Simulation summary

Calculations on gaseous La(SH)2 (name: bis(sulfanyl)lanthanum) with ωB97M-V//ωB97X-D3(BJ) yield an energy of the relaxed cation relative to the cation at the neutral geometry of -0.16 eV.
Calculations on Si_Al at the 180° domain wall parallel to (213̄0) in hexagonal wurtzite AlN (IDB* with kinks 2.5 u.c. apart, migration step = shift of the existing kinks, q = +1, A_wall = 82 Å² per defect) with PBEsol on r²SCAN+rVV10 geometries (remark: not checked against measurements; uncorrected for its images' field, which can attract the wall) yield a barrier to the wall stepping through the defect in the more favorable direction of 1.479 eV, an activation energy of the single wall step that crosses the defect, taken in the harder direction of 1.479 eV, an overall DW propagation barrier across the defect site (easier direction) of 1.479 eV and an E_a for domain-wall motion past the defect (overall, hard direction) of 1.544 eV.
With r²SCAN+rVV10, we obtain for the reaction MoO2Cl2 → MoO2Cl2* (in which the surface's O-Si bond parts) at a full inhibitor layer of butanethiol (bound by BuSH → C4H9S* + H*; 0.7 per nm²) on dried amorphous SiO₂ surface exposing strained Si sites (free OH density 1.4 nm⁻²) (A = 1.45 nm² per cell) (remark: an unconfirmed saddle; one patch of a glass that a learned potential made; the slab has a lower form) a transition-state O-Si distance of the reacting pairs, shorter of the two of 1.76 Å, a longer reacting O-Si distance at the transition state of 2.22 Å and a length of the reacting Mo–O bond in the transition-state structure of 2.30 Å.
Calculations on the Ge_Ir defect 0.8 Å beneath the Si-terminated (011) surface of IrSi (Ge relaxes to an off-site position, axes chosen so that b < a < c) with r²SCAN+rVV10 on rescaled rev-vdW-DF2 geometries (remark: the same calculation in rev-vdW-DF2 missed its lab check on pure metals; metastable, as the impurity lies lower away from the site; reference state: a whole plane shifted sideways, so it may depend on the slab's size) yield a segregation energy E_seg with respect to the same type of site at a depth of 3.5 Å (negative if this site is favoured) of -1.01 eV.
With rev-vdW-DF2, we obtain for the reaction CH2CC* → CHCC* + H* on Sc/Si-terminated ScSi(010) (axes c < a < b) (remark: not checked against measurements; the program warned about an electronic state) an energy of reaction with all species adsorbed separately of 0.20 eV.
Calculations on a Ga atom (bonded to 4 O; 2.96 Å from the defect) at interstitial H (charge -1; as H on metal; nearest metals Zn at 1.5 Å, Ga at 2.5 Å, Ga at 2.7 Å, In at 2.9 Å and Ga at 3.0 Å) in amorphous InGaZnO₄ generated with a cooling rate of 3 K/ps with r²SCAN (remark: such values missed their lab check; a learned potential made the glass; usually not the lowest form at this charge; includes a lasting rearrangement of the glass) yield a ⁷¹Ga NMR quadrupolar coupling parameter C_Q of -13.0 MHz and a quadrupole asymmetry parameter η of 0.35.
Calculations on the elementary step *Al(CH₃) + *H → *Al + *CH₄ over Mo(321) with rev-vdW-DF2 (remark: a lower path, on which other bonds change too, may exist) yield a breaking Al-C bond distance at the TS of 2.18 Å, a transition-state C–H distance for the bond being formed of 1.49 Å, an imaginary frequency of the transition state (magnitude, rigid slab) of 1386 1/cm, a q_ads(TS), net Bader charge of 0.42 e and a ZPE correction to the forward barrier of -0.04 eV.
With ωB97M-V/SMD//B3LYP-D4, we obtain for the aqueous cleavage of the Si-O bond of Si(CH3)(OH)2-OSiH3 (a cluster model of a low-k organosilicate) by water (helped by H2SO4) (3 further explicit waters, etchant at 1 mol/L, its parts already together, an alternative to the lowest path found, associative path) (remark: this method missed its lab check) a ΔG‡ at 25 °C (maximum rise in G from the reactants or any prior minimum) of 81.8 kJ/mol.
With r²SCAN+rVV10, we obtain for t-phase Hf₀.₅Zr₀.₅O₂ (P42/nmc) with 6.25% Al (cation-site basis) and 1.56% compensating O vacancies (O-site basis) (epitaxial constraint: polar phase (111), biaxial strain -1%, orientation of lowest energy for this phase, 1 SQS, Hf₁₅Zr₁₅Al₂O₆₃) (remark: this method missed its lab check; the tetragonal cell is distorted, and is tetragonal only on average) an average low-frequency dielectric constant at constant strain of 36.5, a static ε^S_33 in the film frame, fourfold axis at ~55° to the film normal of 38.3, a smallest principal value of ε_r^S (static) of 19.3, an intermediate principal static κ at fixed strain of 44.5 and a largest principal static relative permittivity ε^S of 45.6.
With optB86b-vdW, we obtain for a 3-layer stack of BN in Ab Ba Ab stacking (sites lettered from the bottom, anions in capitals) (remark: not checked against measurements) an interlayer distance between the facing atomic planes of layers 1 and 2 from the bottom of 3.272 Å and an interlayer distance between the facing atomic planes of layers 2 and 3 from the bottom of 3.272 Å.
With r²SCAN with semicore states, we obtain for an O atom (bonded to 2 In and 1 Ga at 1.88 to 2.16 Å) in amorphous In-Ga-Zn oxide (In:Ga:Zn = 3:1:1) (defect-free, quenched sample 4) (remark: such values missed their lab check; a learned potential made the glass) a C_Q(¹⁷O) of -3.85 MHz.
With rev-vdW-DF2 on r²SCAN+rVV10 geometries, we obtain for one Co atom on free-standing monolayer 1H-WS2 with a vacancy of one W and three of its S neighbours (cut from the upper face) (remark: not checked against measurements; leaving the opening costs more; this method shows no barrier at that structure) a permeation barrier through the sheet from the upper side, relative to the adsorption site where the atom lands of -0.02 eV and a crossing barrier from the lower face to the upper face, with the landed adatom as initial state of -0.02 eV.
With r²SCAN+rVV10, we obtain for the removal of one surface atom as PtH3(g) on H-covered Pt(111) at a coverage of 30.0 H atoms/nm², starting from the clean surface (surface area of 0.80 nm² per cell) (remark: not checked against measurements; a rebuilt layer, which a real surface needn't reach; an upper bound) an energy required for removal at the least strongly held site found, any ligands being taken from the surface of 3.94 eV.
Calculations on the gas-phase ion-pair formation e⁻ + Ir(EtCp)(CO) → Ir(CO)⁺ + EtCp⁻ + e⁻ with B2GP-PLYP-D3(BJ)//ωB97X-D3(BJ) (remark: not checked against measurements; a ground state's spin is unsure) yield a thermochemical reaction threshold ΔE(0 K) of 10.35 eV.
With transition-state theory on ωB97M-V//PBE0-D3(BJ), we obtain for the gas-phase reaction SbF3 + NH3 → SbF2(NH2) + HF (remark: not checked against measurements; the saddle lies below the separated products; the barrier from the reactants' complex may be much higher) a log10 of the pseudo-first-order rate constant in s⁻¹ at 100 Pa of co-reactant and 200 °C of -0.9, a log10 of the pseudo-first-order rate constant in s⁻¹ at 100 Pa of co-reactant and 300 °C of -0.3 and a log10 of the pseudo-first-order rate constant in s⁻¹ at 100 Pa of co-reactant and 400 °C of 0.2.
Calculations on the reaction [Fe(H₂O)₆]³⁺ + C₂H₃N₃ ⇌ [Fe(C₂H₃N₃)(H₂O)₅]³⁺ + H₂O in aqueous solution (ligand, in any protonation state: 1,2,3-triazole) with PBE0-D3(BJ)/SMD//B3LYP-D4 with no outer waters (remark: the same calculation in ωB97M-V/SMD missed its lab check; the method's mean absolute error on like measurements is 8.8 log units) yield a log10 of the stability constant at 25 °C of 2.1.
With HSE06 on r²SCAN geometries, we obtain for one additional Mg atom in an amorphous SiOₓ network with x = 1.5 (q = +2, E_F = E_g/2 above the VBM, average of the lowest-energy sites of all cells) (remark: not checked against measurements; the glass is a bond-switching model; the glass settled further in some cells) a solution energy relative to a free Mg atom of 0.18 eV.
With HSE, we obtain for Ga-vacancy-assisted migration of Ga-site In in wurtzite gallium mononitride (space group P6₃mc) (path: the lowest for long-range travel within one plane, charge -3) (remark: not checked against measurements) an activation energy for migration of 2.18 eV.
Calculations on Rh at the Zr position in m-zirconium(IV) oxide with DD-RSH-CAM yield a nearest-neighbour distance d_NN of Rh (neighbour: O), charge -3 of 2.00 Å and an off-centre displacement of the Rh atom at charge -3 of 0.90 Å.
Calculations on a surface Ru atom (bonded to 2 H and 9 Ru, and to N of the adsorbate; 0.1 Å above the adsorbate-free surface's top heavy atom; one of 3 alike) beside adsorbed atomic N on Ru(0001) fully covered with fcc-site H (coverage 0.99 × 10¹⁴ cm⁻²) with PBEsol ΔSCF on r²SCAN+rVV10 geometries (remark: at best metastable, as a reacted form is lower; a bond of the surface opens) yield a Ru 3d5/2 binding energy (referenced to the Fermi level, calibrated to one measured line) of 279.91 eV and a Ru 3d5/2 BE shift from the substrate signal of -0.08 eV.
Calculations on the gas-phase ion-pair formation e⁻ + Sr(allyl) → Sr⁺ + allyl⁻ + e⁻ with ωB97M-V//ωB97X-D3(BJ) (remark: not checked against measurements) yield a thermochemical reaction threshold ΔE(0 K) of 6.73 eV.
With r²SCAN+SOC, we obtain for C14 ReBe₂ (structure optimized with r2SCAN) a ρλ along the a axis at constant λ of 11.4 ×10⁻¹⁶ Ω m², a ρ₀λ product along c (constant mean free path approximation) of 8.20 ×10⁻¹⁶ Ω m² and a ρλ product (constant mean free path, from the direction-averaged conductivity) of 10.1 ×10⁻¹⁶ Ω m².
Calculations on C15 NaPt2 (space group Fd-3m) (r2SCAN structure) with LAK yield a mean Fermi velocity v_F of 8.35 ×10⁵ m/s.
With r²SCAN + Landauer transport, we obtain for the bcc W(110) / C2/m CuAl(010) junction (listed from the bottom up, matched at 19:2 surface cells, strained by up to 0.4%, each crystal's close-packed rows turned from the last one's by 2°) (remark: this method missed its lab check on sharp joins of pure metals; an idealized interface) an ASR (area-specific resistance) of 2.90 fΩ m², an electron reflection coefficient R (mean), bottom W side incidence of 71.1 %, a mean R for electrons entering the interface from the upper CuAl of 63.2 % and a Landauer conductance divided by cross-sectional area of 0.2314 ×10¹⁵ S/m².